DFT results

Formula; System; Theory; Remark; Result
hydroxylated α-cristobalite SiO2(101) (single silanols, 4.9 OH/nm²); band of the antisymmetric Mo-Cl stretch of Cl bonded to Mo (one mode per cell) at the reacting site after the step O-MoCl4* + H2O + H2O → O-MoCl3(OH)* + HCl + H2O (earlier: MoCl5 binds at O-H and loses Cl as HCl), 1.6 nm² cell; r²SCAN+rVV10; "such values missed their lab check in r2SCAN+rVV10; the product may have lower forms; less sure, as it couples to atoms that were held"; "harmonic normal-mode frequency 369 1/cm; harmonic wavenumber with deuterium substituted for hydrogen 367 1/cm"
clean Si(111)-2×2 with adatoms; "band of the rock of CH3 bonded to Si (mixed with the wag of SiH2 bonded to C and Si; 2 modes per cell) at the reacting site after the step SiH3CH3(g) → SiH2CH3* + H* (at an adatom and the nearest rest atom (bare Si and bare Si)), 1.5 nm² cell"; DFT-PBEsol; the product may have lower forms; harmonic freq. (intensity-weighted avg.) 832 1/cm